DFT results

Calculations on Y3VO6 (R3) with r2SCAN yield a net spin moment of 0.20 μB per atom.

Calculations on Pt6FeCo5 (Immm) (at the lattice parameters of Mn6FeCo5) with PBEsol yield a net spin moment of 0.69 μB per atom.

With r2SCAN, we obtain for Ir2Co3AgNi2Al8 (Amm2) (on the lattice of Ir2AgPt3Ni2Al8) a net spin moment of 0.25 μB per atom.

With r2SCAN, we obtain for TaCoPtAl (F-43m) a net spin moment of 0.43 μB per atom.

Calculations on La3Fe2O7 (I4/mmm) with r²SCAN-L yield a net spin moment of 0.59 μB per atom.

Calculations on VO2 (Fm-3m) with r²SCAN+SOC yield a net spin moment of 0.33 μB per atom.

With rVV10, we obtain for Os2Fe4GaSn (Amm2) ((010) plane strained biaxially by +2.4%, remaining dimensions unchanged) a net spin moment of 1.24 μB per atom.

With GAM, we obtain for La2Co2NiPt (Pmma) (ordering with Pmma symmetry, 0% of pairs unlike) a net spin moment of 0.37 μB per atom.